bare Si(100), with buckled dimers (p(2×2)) versus amorphous Si3N4 with 4.3 NH2 and 4.3 NH per nm², initial uptake of AsH3 with no inhibitor, precursor at 10 Pa by transition-state theory on r²SCAN+rVV10 (no better than guessing on published processes) (remark: this method missed its lab check on sticking probabilities; first steps on ideal surfaces, not a film's selectivity; one patch of a glass that a learned potential made; the limits are for a further step that takes 1 s or no time; the slab has a lower form; this approach missed its lab check on selectivity) -> lower bound on log10 of the ratio of the uptake rate on bare Si to that on Si$_{3}$N$_{4}$ at 400 °C 9.1, lower bound on log10 of the ratio of the uptake rate on bare Si to that on Si$_{3}$N$_{4}$ at 500 °C 7.4, lower bound on log10 of the ratio of the uptake rate on bare Si to that on Si$_{3}$N$_{4}$ at 600 °C 5.1, log10 uptake rate ratio (bare Si/Si$_{3}$N$_{4}$, 400 °C, upper bound) 16.1, log10 uptake rate ratio (bare Si/Si$_{3}$N$_{4}$, 500 °C, upper bound) 15.1, log10 uptake rate ratio (bare Si/Si$_{3}$N$_{4}$, 600 °C, upper bound) 15.3